Calculated properties

| Crystal | Symmetry | Case | Theory | Remark | Result |
|---|---|---|---|---|---|
| scission of Al(CH3)2Cl2* into Al(CH3)Cl2* and CH3* on Al-terminated ZrAl3 (110) in the D0₂₃ (ZrAl3-type) structure | - | - | harmonic transition-state theory on rev-vdW-DF2 | this method missed its lab check on barriers; the saddle is mainly another motion than the bond's breaking; further bonds break past the saddle | lg(k_fwd/s⁻¹) at 200 °C 7.5; lg(k_fwd/s⁻¹) at 300 °C 8.4; lg(k_fwd/s⁻¹) at 400 °C 9.0; log10 of the reverse reaction rate per site in s⁻¹ at unit coverages and 300 °C 4.4 |
| an O vacancy near the interface of HfO2 on GaAs(110) | - | 3.2 Å into the amorphous HfO2 from interface 1, the upper (110) face of GaAs against HfO2, at a site bonded to 4 Hf | HISS | one site in one model; the same calculation in HSE06 missed its lab check | +1/0 trap level above the GaAs valence band edge 0.63 eV |
| β-Si3N4(0001) with 6.0 NH2/nm² and 6.0 NH/nm² | - | band of the wag of NH2 bonded to Hf and Si (mixed with the twist of NH2 bonded to Hf and Si; the highest in wavenumber of 3 such; one mode per cell) at the reacting site before the step N-H* + N-HfCl3* → (N)2HfCl2* + HCl (earlier: HfCl4 binds at N-H and loses Cl as HCl), 1.5 nm² cell | rev-vdW-DF2 | such values missed their lab check in r2SCAN+rVV10 | harmonic vibrational wavenumber ν̃ 924 1/cm |
| otherwise H-passivated Ge(001)-2×1 surface | - | reaction SnCl2(g) → SnCl2* (addition to dangling bonds; the Sn atom bridges the two sites) at the two atoms of one dimer (bare Ge and bare Ge), 2.56 nm² cell | HSE06-D3(BJ)//r²SCAN+rVV10 with a ωB97M-V cluster correction | r2SCAN+rVV10 missed its lab check on barriers; a barrierless path may exist; a lower path may exist | activation barrier from the adsorbed state 1.08 eV; transition state energy with respect to the isolated reactants -0.86 eV; reverse reaction barrier 0.23 eV |
| vacancy-compensated Gd-doped Pca2₁ HfO2, Gd on 6.25% of cation sites and vacancies on 1.56% of O sites | - | clamped to the polar phase's (001) plane at +2% biaxial strain, in its own lowest orientation, one quasi-random Hf30Gd2O63 cell | HSE06 on r²SCAN+rVV10 geometries | not checked against measurements; 4f levels left out | calculated band gap E_g (counting any defect levels) 4.98 eV |
| hydrogenated amorphous SiC with 42 atomic percent hydrogen (simulated as Si40C44H60) | - | reaction Si-Si + H2S → Si-SH + H-Si of one molecule with one Si-Si bond, at one 2.4 Å bond picked for a low transition state, with the attacked Si bonded to 3 C and 1 Si, and the leaving Si to 3 C and 1 Si at angles of 96°, 101° and 118° to the bond | PBE0-D3(BJ) on r²SCAN+rVV10 geometries | not checked against measurements; the glass is a bond-switching model | initial-state energy (molecule next to the bond) referenced to the free gas and the bare glass -0.37 eV |
| amorphous AlF3 | - | ligand transfer F* + Hacac → acac* + HF, which hands acac to a top Al atom (originally bonded to 5 F), 1.39 nm² cell | r²SCAN+rVV10 | one site of one small amorphous model; the product has a lower form | length of the newly formed O-Al bond in the product 1.84 Å |
| Re | P63/mmc | C trapped at a vacancy, vacancies in equilibrium, under 1 bar each of CH4 and H2, if no compound forms | RPBE on rescaled r²SCAN geometries | not checked against measurements | log₁₀ c_eq (dissolved C atoms per host atom, T = 100 °C) -45.3; log₁₀ c_eq (dissolved C atoms per host atom, T = 400 °C) -22.5; log₁₀ c_eq (dissolved C atoms per host atom, T = 800 °C) -11.6 |